DFT results

crystal	symmetry	functional	atomic volume [A^3/atom]
tetragonal SrNi<sub>2</sub>P<sub>2</sub>	I4/mmm	r²SCAN	16.8